DFT results

Pb3MgSe2Te2 (R3m) (ε_biax = +2% in the (10-10) plane) was studied in DFT (PBEsol), where its computed electronic band gap equals 0.25 eV.
CaAgSCl (R3m) was studied in DFT-LDA, where its heat of formation equals -1.48 eV per atom.